Ba3Ta2CrO9 (P-3m1) by HSE → calculated bandgap energy 0.00 eV
Ta6W5Mo intermetallic (Immm, orthorhombic) by HSE → calculated bandgap energy 0.00 eV